Computed values

[the study of doping limits (r2SCAN+rVV10, against HSE06's band edges)] ZnCd4Se5 (R3m): E_CBM − E_pin for n-type doping = -0.62 eV, p-type doping limit relative to the valence band maximum = -0.25 eV
[the study of doping limits (r2SCAN+rVV10, against HSE06's band edges)] Cu2CdGeTe2Se2 (C2): E_CBM − E_pin for n-type doping = 0.302 eV, p-type doping limit relative to the valence band maximum = -0.07 eV
[the study of doping limits (r2SCAN+rVV10, against HSE06's band edges)] chalcopyrite InLiSe2: E_CBM − E_pin for n-type doping = -0.10 eV, p-type doping limit relative to the valence band maximum = 0.53 eV
[the study of doping limits (r2SCAN, against HSE06's band edges)] Sr11Cd6Sb12 (C2/m): E_CBM − E_pin for n-type doping = 0.153 eV, p-type doping limit relative to the valence band maximum = -0.14 eV
[the study of doping limits (r2SCAN+rVV10, against HSE06's band edges)] Ag2In2TeS3 (C2): E_CBM − E_pin for n-type doping = 0.03 eV, p-type doping limit relative to the valence band maximum = 0.32 eV, larger of the n-type and p-type doping limits = 0.32 eV
[the study of doping limits (r2SCAN, against HSE06's band edges)] Cu2B2Se3S (C2): E_CBM − E_pin for n-type doping = 1.85 eV, p-type doping limit relative to the valence band maximum = -1.00 eV, lower of the two doping limits, each measured into the gap from its band edge = -1.00 eV
[the study of doping limits (r2SCAN+rVV10, against HSE06's band edges)] CuK2Sb (Cmcm): E_CBM − E_pin for n-type doping = 0.37 eV
[the study of doping limits (r2SCAN+rVV10, against HSE06's band edges)] Ag2MgSiTe4 (I-42m): E_CBM − E_pin for n-type doping = 0.877 eV, p-type doping limit relative to the valence band maximum = 0.11 eV
[the study of doping limits (r2SCAN+rVV10, against HSE06's band edges)] Ga2BaAs2 (P21/c): E_CBM − E_pin for n-type doping = 0.26 eV, p-type doping limit relative to the valence band maximum = -0.47 eV, lower of the two doping limits, each measured into the gap from its band edge = -0.47 eV
[the study of doping limits (r2SCAN, against HSE06's band edges)] AgAuS2 (C2/m): E_CBM − E_pin for n-type doping = -0.74 eV, p-type doping limit relative to the valence band maximum = -0.15 eV
[the study of doping limits (r2SCAN+rVV10, against HSE06's band edges)] YInO3 (P63cm): E_CBM − E_pin for n-type doping = -0.81 eV, p-type doping limit relative to the valence band maximum = 0.82 eV
[the study of doping limits (r2SCAN, against HSE06's band edges)] chalcopyrite InLiTe2 (I-42d): E_CBM − E_pin for n-type doping = 0.32 eV, p-type doping limit relative to the valence band maximum = 0.39 eV
[the study of doping limits (r2SCAN, against HSE06's band edges)] Ga4ZnP4S (R3m): E_CBM − E_pin for n-type doping = 0.848 eV, p-type doping limit relative to the valence band maximum = 0.07 eV
[the study of doping limits (r2SCAN+rVV10, against HSE06's band edges)] WTe3O12 (P-1): E_CBM − E_pin for n-type doping = -0.19 eV, p-type doping limit relative to the valence band maximum = 1.58 eV
[the study of doping limits (r2SCAN, against HSE06's band edges)] α-BeSO4: E_CBM − E_pin for n-type doping = 3.35 eV
[the study of doping limits (r2SCAN, against HSE06's band edges)] VBO4 (I-4): E_CBM − E_pin for n-type doping = 0.38 eV